Calculated properties

We ran DFT-r2SCAN on a nanosheet of TaVSn4S2Se10 (remark: doubtful) and found that its work function is 5.80 eV.
We ran DFT-PBEsol on the (100) surface of NbTi in Cmmm (9.7 Å film) and found that its work function is 3.54 eV.